* tetragonal La2Ir3NiP4 (space group No. 115), point defect P_Ni (q = 0), 40-atom supercell, referenced to the pure elements: r²SCAN formation energy E_f 0.4 eV
* triclinic CaRhAl11 (space group No. 2), point defect V_Al (q = 0) (next to 9 Al, 2 Ca and 1 Rh), 26-atom supercell, referenced to the pure elements: GGA-PBEsol formation energy E_f 0.6 eV
* orthorhombic Pb4Sn2S3Se3 (space group No. 25), point defect V_Pb (q = 0) (site 2 of 4), 24-atom supercell, referenced to the pure elements: MS1 formation energy E_f 1.2 eV
* tetragonal Sc2Ti2Sn2O (space group No. 139), point defect V_O (q = 0), 35-atom supercell, referenced to the pure elements: LDA (remark: doubtful: it includes the strain energy of another functional's geometry) formation energy E_f 6.3 eV
* Na2ScTlCl6 (space group R3), neutral Sc-on-Tl antisite, 40-atom cell, from the pure elements: r²SCAN formation energy E_f 0.3 eV
* hexagonal MgCu2In (space group No. 194), point defect Mg_In (q = 0), 32-atom supercell, referenced to the pure elements: r2SCAN+SOC (remark: doubtful: it includes the strain energy of another functional's geometry) formation energy E_f 0.2 eV
* tetragonal Rh3CoAl4 (space group No. 123), point defect Rh_Al (q = 0) (8-fold site), 32-atom supercell, referenced to the pure elements: HSE06 (remark: doubtful: it includes the strain energy of another functional's geometry) formation energy E_f 3.3 eV
* tetragonal Rh5NiAl4 (space group No. 123), point defect V_Rh (q = 0) (site 1 of 3), 40-atom supercell, referenced to the pure elements: SevenNet-l3i5 (machine-learned potential) formation energy E_f 1.9 eV
* cubic Cu3In7 (space group No. 229), point defect Cu_In (q = 0) (4-fold site), 40-atom host supercell, Cu-rich regime: r2SCAN+D3(BJ)-ATM formation energy E_f 0.6 eV
* orthorhombic Sr2Ga3 (space group No. 63), point defect V_Sr (q = 0) (7-fold site), 50-atom host supercell, Sr-rich regime: r²SCAN formation energy E_f 2.5 eV
* cubic MgScNi4 (space group No. 216), point defect Sc_Mg (q = 0), 24-atom supercell, referenced to the pure elements: SevenNet-0 (machine-learned potential) formation energy E_f -0.8 eV
* trigonal RbMgBiCl6 (space group No. 149), point defect H_i (q = 0), 27-atom supercell, referenced to the pure elements: GGA-PBEsol formation energy E_f 1.8 eV
* tetragonal La2AgBi (space group No. 123), point defect V_Bi (q = 0), 32-atom supercell, referenced to the pure elements: LDA (remark: doubtful: it includes the strain energy of another functional's geometry) formation energy E_f 2.9 eV
* NbCoTe2 (space group P3m1), neutral Co vacancy, 36-atom cell, from the pure elements: r2SCAN+rVV10 formation energy E_f 1.0 eV
* rhombohedral La2Rh3Al (space group No. 166), point defect H_i (q = 0), 24-atom supercell, referenced to the pure elements: OFR2 (remark: doubtful: it includes the strain energy of another functional's geometry) formation energy E_f -0.2 eV
* Pt3Pd5 (space group R-3m), neutral Pt vacancy, 32-atom cell, Pt-rich: r2SCAN+SOC (remark: doubtful: it includes the strain energy of another functional's geometry) formation energy E_f 1.4 eV
* orthorhombic PdNiAuIn (space group No. 47), point defect Ni_In (q = 0), 32-atom supercell, referenced to the pure elements: r2SCAN+rVV10 formation energy E_f 1.8 eV
* monoclinic Mo8P5 (space group No. 6), point defect V_P (q = 0) (site 3 of 5), 26-atom host supercell, Mo-rich regime: GGA-PBEsol formation energy E_f 1.8 eV
* monoclinic ordered Mg0.5Zn0.5O (space group No. 8), point defect V_O (q = 0) (site 1 of 6), 36-atom supercell, referenced to the pure elements: LDA (remark: doubtful: it includes the strain energy of another functional's geometry) formation energy E_f 5.6 eV
* SrLa2P (space group Cm), neutral Sr vacancy, 36-atom cell, from the pure elements: HSE06 (remark: doubtful: it includes the strain energy of another functional's geometry) formation energy E_f 1.0 eV
* trigonal YAuIn (space group No. 157), point defect Au_In (q = 0), 27-atom supercell, referenced to the pure elements: GGA-PBEsol formation energy E_f 0.0 eV
* cubic NaBa4B3N6 (space group No. 229), point defect Ba_i (q = 0), 28-atom supercell, referenced to the pure elements: GGA-PBEsol formation energy E_f 4.8 eV
* Ru2GeSn (space group P4/mmm), neutral Ru vacancy, 32-atom cell, from the pure elements: GGA-PBEsol formation energy E_f 0.8 eV
* In2Al3PAs4 (space group R3m), neutral Al vacancy (next to 3 As and 1 P), 40-atom cell, from the pure elements: AM05 (remark: doubtful: it includes the strain energy of another functional's geometry) formation energy E_f 3.7 eV
* gersdorffite (NiAsS) (space group No. 198), point defect S_As (q = 0), 24-atom supercell, referenced to the pure elements: HSE06 (remark: doubtful: it includes the strain energy of another functional's geometry) formation energy E_f 0.6 eV
* trigonal CaCoTeO6 (space group No. 149), point defect Li_i (q = 0), 27-atom supercell, referenced to the pure elements: r²SCAN (remark: doubtful: the run may have ended in a false, metastable or unconverged electronic or spin state) formation energy E_f -3.9 eV
* tetragonal Fr2PtH4 (space group No. 139), point defect V_Pt (q = 0), 28-atom supercell, referenced to the pure elements: HSE06 (remark: doubtful: it includes the strain energy of another functional's geometry) formation energy E_f 5.4 eV
* orthorhombic Ga6P3As2Sb (space group No. 25), point defect V_Ga (q = 0) (site 3 of 6), 24-atom supercell, referenced to the pure elements: GGA-PBEsol (remark: doubtful) formation energy E_f 3.8 eV
* trigonal ZrPtSe2Te2 (space group No. 164), point defect Te_i (q = 0), 24-atom supercell, referenced to the pure elements: rVV10 formation energy E_f 2.6 eV
* rhombohedral Ba2BiTaO6 (space group No. 148), point defect V_Bi (q = 0), 40-atom supercell, referenced to the pure elements: WC (remark: doubtful: it includes the strain energy of another functional's geometry) formation energy E_f 4.7 eV
* tetragonal In2Al2AsSb3 (space group No. 115), point defect V_Al (q = 0), 32-atom supercell, referenced to the pure elements: LDA (remark: doubtful: it includes the strain energy of another functional's geometry) formation energy E_f 2.8 eV
* monoclinic MgMnBi2S4Cl2 (space group No. 12), point defect V_S (q = 0) (4-fold site), 30-atom supercell, referenced to the pure elements: r2SCAN+rVV10 (remark: not the ground state; doubtful: it includes the strain energy of another functional's geometry) formation energy E_f 2.5 eV